Computed values

Task: estimate the r2SCAN result for RaTeI [P4bm] (gap: own, wavelength: 589, thickness: 500).
Answer: theoretical optical absorption edge minus bandgap 0.05 eV, theoretical Kane energy parameter of the lowest vertical band-to-band transition 0.63 eV, 589 nm refractive index 2.23 and 589 nm birefringence 0.151

Task: estimate the an independent-particle absorption spectrum (r²SCAN, shifted to HSE06's gap) result for LuCsO2 [I-42d] (gap: HSE06, wavelength: 589, thickness: 500).
Answer: theoretical optical absorption edge minus bandgap 1.04 eV, spread in the absorption edge across light polarizations 0.14 eV, linear absorption coefficient at a wavelength of 589 nm 0.00 per μm, theoretical maximum solar cell efficiency for a film 500 nm thick 0.0 %, 589 nm refractive index 1.81 and 589 nm birefringence 0.019

Q: What does r²SCAN+rVV10 give for TaNbTe2I2 [Cm] (gap: own, wavelength: 1385, thickness: 500)?
A: The theoretical optical absorption edge minus bandgap is 0.05 eV, the 1385 nm refractive index is 2.89 and the 1385 nm birefringence is 0.427.

Q: What does r2SCAN give for Fe2Ba2LiN3 [C2/c] (gap: own, wavelength: 589, thickness: 500)?
A: The theoretical optical absorption edge minus bandgap is 0.11 eV, the theoretical Kane energy parameter of the lowest vertical band-to-band transition is 0.17 eV, the 589 nm refractive index is 3.18 and the 589 nm birefringence is 0.470.

Task: estimate the an independent-particle absorption spectrum (r²SCAN+D4, shifted to HSE06's gap) result for WS2 [R-3m] (gap: HSE06, wavelength: 589, thickness: 500).
Answer: theoretical optical absorption edge minus bandgap 0.51 eV and spread in the absorption edge across light polarizations 0.79 eV

Q: What does an independent-particle absorption spectrum (r²SCAN, shifted to G0W0's gap) give for Ca3AsCl3 [Pm-3m] (gap: G0W0, wavelength: 589, thickness: 500)?
A: The theoretical optical absorption edge minus bandgap is 0.00 eV, the 589 nm refractive index is 1.97 and the 589 nm birefringence is 0.000.

Q: What does r2SCAN give for SnMgLi2Te4 [I-4] (gap: own, wavelength: 589, thickness: 500)?
A: The theoretical optical absorption edge minus bandgap is 0.28 eV and the theoretical Kane energy parameter of the lowest vertical band-to-band transition is 1.68 eV.

Task: estimate the an independent-particle absorption spectrum (r²SCAN, shifted to HSE06's gap) result for Sn3Cs2S6 [C2/m] (gap: HSE06, wavelength: 490, thickness: 500).
Answer: theoretical optical absorption edge minus bandgap 0.20 eV, 490 nm refractive index 2.35 and 490 nm birefringence 0.285

Task: estimate the an independent-particle absorption spectrum (r²SCAN, shifted to G0W0's gap) result for NaAs [P21/c] (gap: G0W0, wavelength: 589, thickness: 100).
Answer: theoretical optical absorption edge minus bandgap 0.06 eV, 589 nm refractive index 3.42 and 589 nm birefringence 0.648

Task: estimate the an independent-particle absorption spectrum (r²SCAN, shifted to G0W0's gap) result for CdK2Ge2F12 [P-4] (gap: G0W0, wavelength: 193, thickness: 500).
Answer: theoretical optical absorption edge minus bandgap 0.48 eV, 193 nm refractive index 1.39 and 193 nm birefringence 0.002

Q: What does an independent-particle absorption spectrum (r²SCAN, shifted to G0W0's gap) give for SnHg3F6 [P2_1/c] (gap: G0W0, wavelength: 589, thickness: 500)?
A: The theoretical optical absorption edge minus bandgap is 0.10 eV, the 589 nm refractive index is 1.88 and the 589 nm birefringence is 0.527.

Task: estimate the an independent-particle absorption spectrum (PBEsol, shifted to HSE06's gap) result for MoMgBa2N4 [P3_121] (gap: HSE06, wavelength: 589, thickness: 500).
Answer: theoretical optical absorption edge minus bandgap 0.30 eV, 589 nm refractive index 2.54 and 589 nm birefringence 0.049

Q: What does an independent-particle absorption spectrum (r²SCAN, shifted to G0W0's gap) give for Ba3LuSb2O9 [Immm] (gap: G0W0, wavelength: 297, thickness: 500)?
A: The theoretical optical absorption edge minus bandgap is 0.14 eV, the 297 nm refractive index is 2.39 and the 297 nm birefringence is 0.928.

Q: What does an independent-particle absorption spectrum (r²SCAN, shifted to HSE06's gap) give for CdSe2C2N2 [P2_1/c] (gap: HSE06, wavelength: 589, thickness: 500)?
A: The theoretical optical absorption edge minus bandgap is 0.14 eV and the spread in the absorption edge across light polarizations is 0.19 eV.

Q: What does an independent-particle absorption spectrum (r²SCAN+rVV10, shifted to HSE06's gap) give for CsNbO2F2 [P4/mmm] (gap: HSE06, wavelength: 589, thickness: 500)?
A: The theoretical optical absorption edge minus bandgap is 1.03 eV, the spread in the absorption edge across light polarizations is 1.26 eV, the linear absorption coefficient at a wavelength of 589 nm is 0.00 per μm, the theoretical maximum solar cell efficiency for a film 500 nm thick is 0.4 %, the 589 nm refractive index is 1.97 and the 589 nm birefringence is 0.382.

Task: estimate the an independent-particle absorption spectrum (r²SCAN+rVV10, shifted to HSE06's gap) result for Ge23Si4 [Fd-3m] (gap: HSE06, wavelength: 589, thickness: 500).
Answer: theoretical optical absorption edge minus bandgap 0.27 eV, 589 nm refractive index 4.79 and 589 nm birefringence 0.000

Task: estimate the an independent-particle absorption spectrum (r²SCAN, shifted to HSE06's gap) result for HgCuSi3As5 [P1] (gap: HSE06, wavelength: 589, thickness: 500).
Answer: theoretical optical absorption edge minus bandgap 0.22 eV, spread in the absorption edge across light polarizations 0.31 eV, linear absorption coefficient at a wavelength of 589 nm 29.59 per μm, theoretical maximum solar cell efficiency for a film 500 nm thick 27.7 %, 589 nm refractive index 4.80 and 589 nm birefringence 0.547

Task: estimate the an independent-particle absorption spectrum (r²SCAN+rVV10, shifted to HSE06's gap) result for Ge2ON2 [Cmc2_1] (gap: HSE06, wavelength: 589, thickness: 500).
Answer: theoretical optical absorption edge minus bandgap 0.27 eV, spread in the absorption edge across light polarizations 0.59 eV, linear absorption coefficient at a wavelength of 589 nm 0.00 per μm, theoretical maximum solar cell efficiency for a film 500 nm thick 0.0 %, 589 nm refractive index 1.94 and 589 nm birefringence 0.095
Measurements on Ge2ON2 (phase not stated) find a refractive index of 1.8 (film, GeO2 layer nitrided by long ammonia anneal).

Task: estimate the an independent-particle absorption spectrum (PBE, shifted to HSE06's gap) result for BaSbSe2I [Cmcm] (gap: HSE06, wavelength: 589, thickness: 500).
Answer: theoretical optical absorption edge minus bandgap 0.61 eV, spread in the absorption edge across light polarizations 0.61 eV, linear absorption coefficient at a wavelength of 589 nm 5.75 per μm and theoretical maximum solar cell efficiency for a film 500 nm thick 18.4 %

Task: estimate the r2SCAN result for GaTeI [Pna2_1] (gap: own, wavelength: 589, thickness: 500).
Answer: theoretical optical absorption edge minus bandgap 0.17 eV, theoretical Kane energy parameter of the lowest vertical band-to-band transition 0.27 eV, 589 nm refractive index 2.96 and 589 nm birefringence 0.404

Task: estimate the an independent-particle absorption spectrum (r²SCAN, shifted to HSE06's gap) result for AlHS2 [Cc] (gap: HSE06, wavelength: 589, thickness: 500).
Answer: theoretical optical absorption edge minus bandgap 0.11 eV, spread in the absorption edge across light polarizations 0.43 eV, linear absorption coefficient at a wavelength of 589 nm 0.00 per μm, theoretical maximum solar cell efficiency for a film 500 nm thick 0.0 %, 589 nm refractive index 2.08 and 589 nm birefringence 0.129

Task: estimate the an independent-particle absorption spectrum (r²SCAN, shifted to HSE06's gap) result for GaNaK2P2 [Ibam] (gap: HSE06, wavelength: 589, thickness: 500).
Answer: theoretical optical absorption edge minus bandgap 0.19 eV, spread in the absorption edge across light polarizations 0.15 eV, linear absorption coefficient at a wavelength of 589 nm 0.00 per μm, theoretical maximum solar cell efficiency for a film 500 nm thick 13.6 %, 589 nm refractive index 2.81 and 589 nm birefringence 0.182

Task: estimate the an independent-particle absorption spectrum (r²SCAN+rVV10, shifted to HSE06's gap) result for NaCaBiSe3 [Cm] (gap: HSE06, wavelength: 1550, thickness: 500).
Answer: theoretical optical absorption edge minus bandgap 0.21 eV, spread in the absorption edge across light polarizations 0.13 eV, linear absorption coefficient at a wavelength of 1550 nm 0.00 per μm, theoretical maximum solar cell efficiency for a film 500 nm thick 20.0 %, 1550 nm refractive index 3.04 and 1550 nm birefringence 0.481

Task: estimate the an independent-particle absorption spectrum (r²SCAN+rVV10, shifted to HSE06's gap) result for Na4Si5O12 [Ima2] (gap: HSE06, wavelength: 250, thickness: 500).
Answer: theoretical optical absorption edge minus bandgap 0.33 eV, 250 nm refractive index 1.55 and 250 nm birefringence 0.010